harmonic transition-state theory on optB88-vdW//rev-vdW-DF2 run on reaction CpH* → (Cp)* + H* on Si-terminated TiSi(210) (axes b < c < a) (remark: the same calculation in rev-vdW-DF2 missed its lab check on barriers; the saddle is mainly another motion than the bond's breaking) finished: log10(k_f/s⁻¹) at 200 °C = 10.2, log10(k_f/s⁻¹) at 300 °C = 10.7, log10(k_f/s⁻¹) at 400 °C = 11.1, log10 of the reverse rate constant in s⁻¹ at 300 °C, per site at unit coverages = 3.6, base-10 logarithm of the reactive sticking coefficient at 300 °C = -0.1
r2SCAN run on InGaZnO₄ in a low-density amorphous state at 5.53 g/cm³, O atom (bonded to 1 In, 1 Ga and 1 Zn; 3.94 Å from the defect) at an O vacancy (charge 0; the missing O was bonded to 3 In and 1 Ga; nearest metals In at 2.2 Å, Ga at 2.2 Å, In at 2.4 Å, In at 2.8 Å and In at 3.0 Å) (remark: such values missed their lab check; a learned potential made the glass) finished: nuclear quadrupole coupling constant C_Q of ¹⁷O = 4.89 MHz, electric field gradient asymmetry parameter = 0.17
HSE06 on r2SCAN geometries run on amorphous oxide with a metal composition of In:Ga:Zn = 2:3:1, In atom (neighbours O at 2.04, 2.16, 2.24, 2.28 and 2.39 Å; nearest metal Zn at 3.24 Å; 3.01 Å from the defect) at interstitial H (charge +1; as a hydroxyl; nearest metals Ga at 2.6 Å, In at 2.6 Å, Ga at 2.7 Å, In at 2.8 Å and In at 3.0 Å) (remark: such values missed their lab check, which had only other elements; a learned potential made the glass) finished: C_Q (e²qQ/h) of ¹¹⁵In = 281 MHz, electric field gradient asymmetry parameter = 0.12
r2SCAN+rVV10 run on amorphous Si₃N₄ with 4.3×10¹⁴ cm⁻² NH₂ and 4.3×10¹⁴ cm⁻² NH, reaction N-H* + Ta(NMe2)5 → N-Ta(NMe2)4* + HNMe2 (Ta(NMe2)5 = pentakis(dimethylamido)tantalum), surface cell area 1.16 nm² (remark: this method missed its lab check on barriers; its edge-sharing tetrahedra may be unusually reactive; one patch of a glass that a learned potential made; the slab has a lower form) finished: reaction barrier from the adsorbed state = 0.65 eV, E_TS relative to the separated reactants = -0.40 eV